Calculated properties

According to DFT (PBEsol), a suspended (111)-oriented film, 1.2 nm in thickness, of Co (cobalt) (Fm-3m) (6 atomic layers thick, [1-21] transport direction, T = 300 K) (remark: not checked against measurements) has a ballistic conductance per unit width of 18.8 G₀/nm, a G_ballistic/A of 1.21 ×10¹⁵ S/m², a ballistic conductance per unit area relative to bulk of 0.723, a σ/σ_bulk in the constant relaxation time approximation with τ = τ_bulk of 0.826 and a relative contribution of the majority spin channel to the total ballistic conductance of 41 %.
At the r2SCAN meta-GGA level, a free-standing 0.22 nm thick (111) film of Ir (Fm-3m) (1 atomic layer, 300 K, current along [10-1]) (remark: not checked against measurements; the relaxation wasn't fully converged; magnetic here, unlike the bulk, perhaps spuriously) shows a ballistic conductance per unit width of 8.84 G₀/nm, a G_ballistic/A of 3.08 ×10¹⁵ S/m², a ballistic conductance per unit area relative to bulk of 1.53, a σ/σ_bulk in the constant relaxation time approximation with τ = τ_bulk of 1.62 and a relative contribution of the majority spin channel to the total ballistic conductance of 30 %.
According to r2SCAN meta-GGA, a suspended (100)-oriented film, 1.1 nm in thickness, of CoSi (cobalt monosilicide) (P2_13) (20 atomic planes, Co/Si-terminated top and bottom, each cut 0.87 Å above the next Co/Si plane, 300 K, J ∥ higher-σ in-plane <100> axis) (remark: not checked against measurements; magnetic here, unlike the bulk, perhaps spuriously; functionals differ widely on its moments) has a ballistic conductance per unit width of 3.59 G₀/nm, a G_ballistic/A of 0.254 ×10¹⁵ S/m², a ballistic conductance per unit area relative to bulk of 3.86, a σ/σ_bulk in the constant relaxation time approximation with τ = τ_bulk of 5.75 and a relative contribution of the majority spin channel to the total ballistic conductance of 57 %.
At the r2SCAN meta-GGA level, a free-standing 1.02 nm thick (100) film of Al3Sc (Pm-3m) (5 atomic layers, both faces Al-terminated, with 6 H atoms/nm² adsorbed in an ordered layer on the top face, 300 K, current along [010]) (remark: not checked against measurements) shows a ballistic-limit G/W (chemical potential shift Δμ = -0.2 eV) of 6.32 G₀/nm, a ballistic-limit G/W (chemical potential shift Δμ = -0.1 eV) of 7.45 G₀/nm, a ballistic-limit G/W (chemical potential shift Δμ = +0.1 eV) of 7.58 G₀/nm and a ballistic-limit G/W (chemical potential shift Δμ = +0.2 eV) of 7.38 G₀/nm.
According to PBEsol on rescaled r2SCAN geometries, a suspended (111)-oriented film, 0.22 nm in thickness, of Rh (rhodium) (Fm-3m) (1 atom thick, at 300 K, current in the [1-21] direction) (remark: not checked against measurements) has a ballistic conductance per unit width of 9.47 G₀/nm, a G_ballistic/A of 3.36 ×10¹⁵ S/m², a ballistic conductance per unit area relative to bulk of 1.45, a σ/σ_bulk in the constant relaxation time approximation with τ = τ_bulk of 1.51 and a relative contribution of the majority spin channel to the total ballistic conductance of 31 %.
At the r2SCAN meta-GGA level, a suspended (111)-oriented film, 0.74 nm in thickness, of NiAl (nickel monoaluminide) (Pm-3m) (9 atomic layers, Al-terminated on both sides, ordered O adlayer of 7.1 atoms/nm² on the top surface, T = 300 K, transport along [1-21]) (remark: not checked against measurements) shows a ballistic conductance per unit width of 4.70 G₀/nm, a G_ballistic/A of 0.490 ×10¹⁵ S/m², a ballistic conductance per unit area relative to bulk of 0.468, a σ/σ_bulk in the constant relaxation time approximation with τ = τ_bulk of 0.405 and a fraction of the adsorbate-free film's ballistic conductance along the same lattice direction of 0.518.
At the r2SCAN meta-GGA level, a free-standing 0.67 nm thick (110) film of Mo (Im-3m) (3 atomic layers, with 7.1 H atoms/nm² adsorbed in an ordered layer on the top face, 300 K, current along [1-1-1]) (remark: not checked against measurements) shows a ballistic conductance per unit width of 11.5 G₀/nm, a G_ballistic/A of 1.33 ×10¹⁵ S/m², a ballistic conductance per unit area relative to bulk of 1.10, a σ/σ_bulk in the constant relaxation time approximation with τ = τ_bulk of 0.725 and a fraction of the adsorbate-free film's ballistic conductance along the same lattice direction of 0.852.
At the PBEsol + non-self-consistent spin-orbit coupling on rescaled r2SCAN geometries level, a suspended (110)-oriented film, 0.67 nm in thickness, of W (tungsten) (Im-3m) (thickness: 3 atomic layers, top-side adsorbate: ordered H at 7 atoms/nm², temperature: 300 K, transport direction: [001]) (remark: not checked against measurements) shows a ballistic conductance per unit width of 8.23 G₀/nm, a G_ballistic/A of 0.953 ×10¹⁵ S/m², a ballistic conductance per unit area relative to bulk of 1.07, a σ/σ_bulk in the constant relaxation time approximation with τ = τ_bulk of 0.771 and a fraction of the adsorbate-free film's ballistic conductance along the same lattice direction of 0.726.
At the r2SCAN meta-GGA level, a suspended (001)-oriented film, 0.59 nm in thickness, of NbAs (niobium arsenide) (I4_1md) (non-symmetric slab, 4 layers of atoms, niobium-terminated upper face decorated with ordered fluorine adatoms (8.3 nm⁻²), at 300 K, current parallel to the less resistive <100> axis in the film plane) (remark: not checked against measurements; magnetic here, unlike the bulk, perhaps spuriously; functionals differ widely on its moments) shows a ballistic conductance per unit width of 2.60 G₀/nm, a G_ballistic/A of 0.342 ×10¹⁵ S/m², a ballistic conductance per unit area relative to bulk of 6.77, a σ/σ_bulk in the constant relaxation time approximation with τ = τ_bulk of 5.37, a relative contribution of the majority spin channel to the total ballistic conductance of 48 % and a fraction of the adsorbate-free film's ballistic conductance along the same lattice direction of 1.13.
At the PBEsol on rescaled r2SCAN geometries level, a free-standing 0.78 nm thick (001) film of MoSi2 (I4/mmm) (6 atomic layers, both faces Si-terminated and cut 1.29 Å above the next Mo layer, with 9.7 F atoms/nm² adsorbed in an ordered layer on the top face, 300 K, current along [110]) (remark: not checked against measurements) shows a ballistic conductance per unit width of 5.75 G₀/nm, a G_ballistic/A of 0.571 ×10¹⁵ S/m², a ballistic conductance per unit area relative to bulk of 4.69 and a σ/σ_bulk in the constant relaxation time approximation with τ = τ_bulk of 3.22.
At the RPBE on rescaled r2SCAN geometries level, a free-standing 0.75 nm thick (111) film of Mo3Al (Pm-3n) (11 atomic layers, both faces Al-terminated, 300 K, current along [1-21]) (remark: not checked against measurements) shows a ballistic-limit G/W (chemical potential shift Δμ = -0.2 eV) of 2.74 G₀/nm, a ballistic-limit G/W (chemical potential shift Δμ = -0.1 eV) of 2.29 G₀/nm, a ballistic-limit G/W (chemical potential shift Δμ = +0.1 eV) of 3.05 G₀/nm and a ballistic-limit G/W (chemical potential shift Δμ = +0.2 eV) of 2.75 G₀/nm.
According to PBEsol + non-self-consistent spin-orbit coupling on rescaled r2SCAN geometries, a suspended (10-10)-oriented film, 1.77 nm in thickness, of WC (tungsten carbide) (P-6m2) (C-terminated upper face, dissimilar lower face, 14 atomic layers, I ∥ [0001] at 300 K) (remark: not checked against measurements; functionals differ widely on its moments) has a ballistic-limit G/W (chemical potential shift Δμ = -0.2 eV) of 11.9 G₀/nm, a ballistic-limit G/W (chemical potential shift Δμ = -0.1 eV) of 11.6 G₀/nm, a ballistic-limit G/W (chemical potential shift Δμ = +0.1 eV) of 10.8 G₀/nm and a ballistic-limit G/W (chemical potential shift Δμ = +0.2 eV) of 10.8 G₀/nm.
According to RPBE on rescaled r2SCAN geometries, a suspended (110)-oriented film, 1.4 nm in thickness, of Ta (tantalum) (Im-3m) (6 atomic layers thick, [001] transport direction, T = 300 K) (remark: not checked against measurements) has a ballistic-limit G/W (chemical potential shift Δμ = -0.2 eV) of 30.3 G₀/nm, a ballistic-limit G/W (chemical potential shift Δμ = -0.1 eV) of 29.5 G₀/nm, a ballistic-limit G/W (chemical potential shift Δμ = +0.1 eV) of 29.3 G₀/nm and a ballistic-limit G/W (chemical potential shift Δμ = +0.2 eV) of 27.0 G₀/nm.
At the PBEsol on rescaled r2SCAN geometries level, a free-standing 2.99 nm thick (100) film of Al (Fm-3m) (15 atomic layers, 300 K, current along [001]) (remark: not checked against measurements) shows a ballistic conductance per unit width of 54.6 G₀/nm, a G_ballistic/A of 1.40 ×10¹⁵ S/m², a ballistic conductance per unit area relative to bulk of 0.907 and a σ/σ_bulk in the constant relaxation time approximation with τ = τ_bulk of 0.866.
According to r2SCAN on rescaled PBEsol geometries, a suspended (111)-oriented film, 2.26 nm in thickness, of Pt (platinum) (Fm-3m) (10 atomic layers thick, [1-21] transport direction, T = 300 K) (remark: not checked against measurements) has a ballistic-limit G/W (chemical potential shift Δμ = -0.2 eV) of 51.2 G₀/nm, a ballistic-limit G/W (chemical potential shift Δμ = -0.1 eV) of 53.4 G₀/nm, a ballistic-limit G/W (chemical potential shift Δμ = +0.1 eV) of 43.3 G₀/nm and a ballistic-limit G/W (chemical potential shift Δμ = +0.2 eV) of 37.1 G₀/nm.
According to RPBE on rescaled r2SCAN geometries, a suspended (100)-oriented film, 1.23 nm in thickness, of Ag (silver) (Fm-3m) (6 atomic layers thick, [011] transport direction, T = 300 K) (remark: not checked against measurements) has a ballistic conductance per unit width of 13.2 G₀/nm, a G_ballistic/A of 0.812 ×10¹⁵ S/m², a ballistic conductance per unit area relative to bulk of 0.937 and a σ/σ_bulk in the constant relaxation time approximation with τ = τ_bulk of 0.890.
According to RPBE on rescaled r2SCAN geometries, a suspended (11-20)-oriented film, 1.76 nm in thickness, of TaN (tantalum nitride) (P-6m2) (12 atomic layers thick, [0001] transport direction, T = 300 K) (remark: not checked against measurements) has a ballistic-limit G/W (chemical potential shift Δμ = -0.2 eV) of 6.64 G₀/nm, a ballistic-limit G/W (chemical potential shift Δμ = -0.1 eV) of 6.34 G₀/nm, a ballistic-limit G/W (chemical potential shift Δμ = +0.1 eV) of 5.17 G₀/nm and a ballistic-limit G/W (chemical potential shift Δμ = +0.2 eV) of 6.00 G₀/nm.
At the PBEsol on rescaled r2SCAN geometries level, a suspended (111)-oriented film, 1.24 nm in thickness, of Cu (copper) (Fm-3m) (thickness: 6 atomic layers, top-side adsorbate: ordered H at 9 atoms/nm², temperature: 300 K, transport direction: [10-1]) (remark: not checked against measurements) shows a ballistic-limit G/W (chemical potential shift Δμ = -0.2 eV) of 12.2 G₀/nm, a ballistic-limit G/W (chemical potential shift Δμ = -0.1 eV) of 13.2 G₀/nm, a ballistic-limit G/W (chemical potential shift Δμ = +0.1 eV) of 13.0 G₀/nm and a ballistic-limit G/W (chemical potential shift Δμ = +0.2 eV) of 12.8 G₀/nm.
According to r2SCAN on rescaled PBEsol geometries, a free-standing 1 nm thick (110) film of CoAl (Pm-3m) (5 atomic layers, 300 K, current along [001]) (remark: not checked against measurements) has a ballistic-limit G/W (chemical potential shift Δμ = -0.2 eV) of 10.5 G₀/nm, a ballistic-limit G/W (chemical potential shift Δμ = -0.1 eV) of 11.1 G₀/nm, a ballistic-limit G/W (chemical potential shift Δμ = +0.1 eV) of 9.11 G₀/nm and a ballistic-limit G/W (chemical potential shift Δμ = +0.2 eV) of 8.75 G₀/nm.
At the PBEsol on rescaled r2SCAN geometries level, a suspended (100)-oriented film, 1.24 nm in thickness, of CoSi2 (cobalt disilicide) (Fm-3m) (9 atomic layers, Si-terminated on both sides, ordered F adlayer of 7.1 atoms/nm² on the top surface, T = 300 K, transport along [011]) (remark: not checked against measurements) shows a ballistic conductance per unit width of 12.8 G₀/nm, a G_ballistic/A of 0.799 ×10¹⁵ S/m², a ballistic conductance per unit area relative to bulk of 0.994, a σ/σ_bulk in the constant relaxation time approximation with τ = τ_bulk of 0.769 and a fraction of the adsorbate-free film's ballistic conductance along the same lattice direction of 0.927.
At the RPBE on rescaled r2SCAN geometries level, a free-standing 0.94 nm thick (10-10) film of Ru (P63/mmc) (8 atomic layers, both faces Ru-terminated and cut 0.78 Å above the next layer, 300 K, current along [0001]) (remark: not checked against measurements; functionals differ widely on its moments) shows a ballistic-limit G/W (chemical potential shift Δμ = -0.2 eV) of 12.4 G₀/nm, a ballistic-limit G/W (chemical potential shift Δμ = -0.1 eV) of 13.6 G₀/nm, a ballistic-limit G/W (chemical potential shift Δμ = +0.1 eV) of 16.9 G₀/nm and a ballistic-limit G/W (chemical potential shift Δμ = +0.2 eV) of 17.4 G₀/nm.
According to PBEsol + non-self-consistent spin-orbit coupling on rescaled r2SCAN geometries, a suspended (010)-oriented film, 1.08 nm in thickness, of PtSi (platinum silicide) (Pnma) (6 atomic layers thick, [100] transport direction, T = 300 K) (remark: not checked against measurements) has a ballistic-limit G/W (chemical potential shift Δμ = -0.2 eV) of 5.11 G₀/nm, a ballistic-limit G/W (chemical potential shift Δμ = -0.1 eV) of 5.16 G₀/nm, a ballistic-limit G/W (chemical potential shift Δμ = +0.1 eV) of 5.64 G₀/nm and a ballistic-limit G/W (chemical potential shift Δμ = +0.2 eV) of 5.03 G₀/nm.
At the RPBE on rescaled r2SCAN geometries level, a free-standing 1.06 nm thick (110) film of IrAl (Pm-3m) (5 atomic layers, 300 K, current along [1-10]) (remark: not checked against measurements) shows a ballistic conductance per unit width of 7.30 G₀/nm, a G_ballistic/A of 0.528 ×10¹⁵ S/m², a ballistic conductance per unit area relative to bulk of 1.64 and a σ/σ_bulk in the constant relaxation time approximation with τ = τ_bulk of 1.37.
At the r2SCAN meta-GGA level, a suspended (110)-oriented film, 0.7 nm in thickness, of Nb (niobium) (Im-3m) (3 atomic layers thick, [1-1-1] transport direction, T = 300 K) (remark: not checked against measurements) shows a ballistic-limit G/W (chemical potential shift Δμ = -0.2 eV) of 13.6 G₀/nm, a ballistic-limit G/W (chemical potential shift Δμ = -0.1 eV) of 12.7 G₀/nm, a ballistic-limit G/W (chemical potential shift Δμ = +0.1 eV) of 13.2 G₀/nm and a ballistic-limit G/W (chemical potential shift Δμ = +0.2 eV) of 13.5 G₀/nm.
At the PBEsol on rescaled r2SCAN geometries level, a free-standing 0.37 nm thick (10-10) film of NbSi2 (P6222) (5 atomic layers, both faces Si-terminated and cut 0.66 Å above the next Si layer, 300 K, current along [1-210]) (remark: not checked against measurements) shows a ballistic-limit G/W (chemical potential shift Δμ = -0.2 eV) of 3.00 G₀/nm, a ballistic-limit G/W (chemical potential shift Δμ = -0.1 eV) of 2.97 G₀/nm, a ballistic-limit G/W (chemical potential shift Δμ = +0.1 eV) of 3.37 G₀/nm and a ballistic-limit G/W (chemical potential shift Δμ = +0.2 eV) of 3.09 G₀/nm.
According to PBEsol + non-self-consistent spin-orbit coupling on rescaled r2SCAN geometries, a free-standing 1.9 nm thick (110) film of RuAl (Pm-3m) (9 atomic layers, 300 K, current along [001]) (remark: not checked against measurements; functionals differ widely on its moments) has a ballistic-limit G/W (chemical potential shift Δμ = -0.2 eV) of 27.9 G₀/nm, a ballistic-limit G/W (chemical potential shift Δμ = -0.1 eV) of 28.4 G₀/nm, a ballistic-limit G/W (chemical potential shift Δμ = +0.1 eV) of 27.5 G₀/nm and a ballistic-limit G/W (chemical potential shift Δμ = +0.2 eV) of 23.8 G₀/nm.
According to PBEsol on rescaled r2SCAN geometries, a suspended (10-10)-oriented film, 1.12 nm in thickness, of Pd2Si (palladium silicide) (P-62m) ([1-210] transport at 300 K, 14 atomic layers, two Pd-terminated surfaces with an as-cut outer Pd–Si interlayer distance of 0.34 Å) (remark: not checked against measurements) has a ballistic-limit G/W (chemical potential shift Δμ = -0.2 eV) of 5.31 G₀/nm, a ballistic-limit G/W (chemical potential shift Δμ = -0.1 eV) of 4.02 G₀/nm, a ballistic-limit G/W (chemical potential shift Δμ = +0.1 eV) of 5.37 G₀/nm and a ballistic-limit G/W (chemical potential shift Δμ = +0.2 eV) of 5.32 G₀/nm.
At the PBEsol on rescaled r2SCAN geometries level, a suspended (100)-oriented film, 0.69 nm in thickness, of ZrN (zirconium nitride) (Fm-3m) (3 atomic layers thick, [011] transport direction, T = 300 K) (remark: not checked against measurements) shows a ballistic-limit G/W (chemical potential shift Δμ = -0.2 eV) of 7.84 G₀/nm, a ballistic-limit G/W (chemical potential shift Δμ = -0.1 eV) of 8.44 G₀/nm, a ballistic-limit G/W (chemical potential shift Δμ = +0.1 eV) of 8.91 G₀/nm and a ballistic-limit G/W (chemical potential shift Δμ = +0.2 eV) of 8.93 G₀/nm.
According to r2SCAN meta-GGA, a suspended (0001)-oriented film, 4.97 nm in thickness, of Os (osmium) (P6_3/mmc) (23 atomic layers thick, [11-20] transport direction, T = 300 K) (remark: not checked against measurements) has a ballistic conductance per unit width of 78.4 G₀/nm, a G_ballistic/A of 1.22 ×10¹⁵ S/m², a ballistic conductance per unit area relative to bulk of 1.04 and a σ/σ_bulk in the constant relaxation time approximation with τ = τ_bulk of 0.984.
At the RPBE on rescaled r2SCAN geometries level, a free-standing 1.17 nm thick (010) film of NiSi (Pnma) (7 atomic layers, with 3.5 F atoms/nm² adsorbed in an ordered layer on the top face, 300 K, current along [001]) (remark: not checked against measurements) shows a ballistic-limit G/W (chemical potential shift Δμ = -0.2 eV) of 5.78 G₀/nm, a ballistic-limit G/W (chemical potential shift Δμ = -0.1 eV) of 5.98 G₀/nm, a ballistic-limit G/W (chemical potential shift Δμ = +0.1 eV) of 6.14 G₀/nm and a ballistic-limit G/W (chemical potential shift Δμ = +0.2 eV) of 5.28 G₀/nm.
At the RPBE on rescaled r2SCAN geometries level, a suspended (101)-oriented film, 0.79 nm in thickness, of Al3Ti (titanium trialuminide) (I4/mmm) (D022 structure, 9 atomic layers, both faces Al-terminated and cut 0.87 Å above the next Al layer, 300 K, current along [010]) (remark: not checked against measurements) shows a ballistic conductance per unit width of 3.96 G₀/nm, a G_ballistic/A of 0.386 ×10¹⁵ S/m², a ballistic conductance per unit area relative to bulk of 0.719 and a σ/σ_bulk in the constant relaxation time approximation with τ = τ_bulk of 0.537.
At the PBEsol + non-self-consistent spin-orbit coupling on rescaled r2SCAN geometries level, a free-standing 0.48 nm thick (0001) film of MoP (P-6m2) (3 atomic layers, both faces P-terminated, 300 K, current along [1-100]) (remark: not checked against measurements; a lower magnetic state may have been missed) shows a ballistic conductance per unit width of 6.91 G₀/nm, a G_ballistic/A of 1.13 ×10¹⁵ S/m², a ballistic conductance per unit area relative to bulk of 1.83 and a σ/σ_bulk in the constant relaxation time approximation with τ = τ_bulk of 0.993.